Calculated properties

InTe, V_In⁰ in a sheet, In-rich environment, 36 atoms per supercell | DFT (r2SCAN) | defect formation energy 2.00 eV
Sn2Ge3SiN8 (space group Imm2), neutral Sn vacancy, 28-atom cell, from the pure elements | BEEF-vdW (remark: doubtful: it includes the strain energy of another functional's geometry) | defect formation energy 5.30 eV
AgTl2AsSe4 (space group P1, #1), As_Se⁰ (site 3 of 4), 32-atom cell, μi = μi(pure element) | hybrid DFT (HSE06) (remark: doubtful: it includes the strain energy of another functional's geometry) | defect formation energy 1.13 eV
SrRuP (space group P4/nmm, #129), V_P⁰, 24-atom cell, μi = μi(pure element) | hybrid DFT (HSE06) (remark: doubtful: it includes the strain energy of another functional's geometry) | defect formation energy 5.05 eV